Simulation summary

With RPBE//rev-vdW-DF2, we obtain for Si2Cl6 adsorbed on Si-terminated NbSi2(10-12) precovered with 3.9 Si per nm² (1.53 nm² cell) (remark: the same calculation in rev-vdW-DF2 missed its lab check on clean surfaces; the search may have missed a lower arrangement of the layer) an adsorbate binding energy (negative = attractive) of 0.51 eV and an adsorption energy relative to that on the clean surface (positive = destabilized) of 0.08 eV. Calculations on InMe3 adsorbed on AlN(0001), with three F for every four top Al atoms (coverage 1.00 per nm², intact) with rev-vdW-DF2//r²SCAN+rVV10 (remark: not checked against measurements; partly dissociated, with a bond stretched by over 18%; the slab has an unscreened polarization field; at best metastable, as a reacted form is lower in r2SCAN+rVV10; a bond of the surface opens) yield an electronic adsorption energy ΔE_ads, exothermic negative of -2.10 eV.